bare W(110), Pt atom (bonded to 4 C, and to 4 W of the surface) of intact adsorbed Pt(MeCp)Me3, coverage 0.88 per nm²
functional: r2SCAN ΔSCF on r2SCAN+rVV10 geometries
remark: not checked against measurements; partly dissociated, with a bond stretched by over 18%; at best metastable, as a reacted form is lower; less sure for a transition metal in a compound
core-level Pt 4f7/2 binding-energy shift (relative to Pt bonded to 8 C in gaseous Pt(MeCp)Me3, after adding the adsorbate-free surface's work function): -1.00 eV
initial-state part of the Pt 4f7/2 shift (relative to Pt bonded to 8 C in gaseous Pt(MeCp)Me3, after adding the adsorbate-free surface's work function): 1.67 eV
final-state (screening) part of the Pt 4f7/2 shift (relative to Pt bonded to 8 C in gaseous Pt(MeCp)Me3, after adding the adsorbate-free surface's work function): -2.67 eV

pristine GaN(10-10), Pt atom (bonded to 4 C, and to N of the surface) of intact adsorbed Pt(MeCp)Me3, coverage 1.01 per nm²
functional: PBEsol ΔSCF on r2SCAN+rVV10 geometries
remark: not checked against measurements; partly dissociated, with a bond stretched by over 18%; at best metastable, as a reacted form is lower; less sure for a transition metal in a compound
core-level Pt 4f7/2 binding-energy shift (relative to Pt bonded to 8 C in gaseous Pt(MeCp)Me3): -0.41 eV

bare Ge(100) p(2×2) surface with tilted dimers, Pt atom (in C8H13Pt; bonded to 7 C, and to Ge of the surface) of reacted Pt(MeCp)Me3 (split into C8H13Pt (on Ge) and CH3 (on Ge)), coverage 0.78 per nm²
functional: PBEsol ΔSCF on r2SCAN+rVV10 geometries
remark: not checked against measurements; other products may be lower; less sure for a transition metal in a compound
core-level Pt 4f7/2 binding-energy shift (relative to Pt bonded to 8 C in gaseous Pt(MeCp)Me3): -1.02 eV